Calculated properties

[HSE06] oxygen interstitial close to the amorphous HfO2/amorphous InGaZn4O7 interface, 4.3 Å into the amorphous HfO2 from interface 1, bonded to 2 Hf + 1 O at charge +2, bonded to 3 Hf at charge -2 (remark: one site in one model; a metastable level; the glass itself may hold the carrier; not converged with the cell's size; this method missed its lab check; includes rebonding): charge transition level above the a-InGaZn4O7 VBM for -1 → -2, at the fixed geometry of the initial charge state = 3.11 eV, lattice relaxation energy following the vertical -1 → -2 transition = 1.63 eV, mass-weighted displacement ΔQ between charge states -1 and -2 = 6.5 amu^½ Å
[HSE06] an O vacancy near the interface of amorphous Al2O3 on amorphous InGaZn4O7, 0.4 Å into the amorphous Al2O3 from interface 2, at a site bonded to 2 Al + 1 In (remark: one site in one model; one charge is only metastable; a nearby site is lower; a lower state of another sort isn't counted; includes a wider rearrangement of the stack; not converged with the cell's size; an unsure charge correction; a lower structure may be missing; this method missed its lab check; includes rebonding): charge transition level above the a-InGaZn4O7 VBM for +1 → +2, at the fixed geometry of the initial charge state = 1.17 eV, lattice relaxation energy following the vertical +1 → +2 transition = 2.75 eV, mass-weighted displacement ΔQ between charge states +2 and +1 = 25.4 amu^½ Å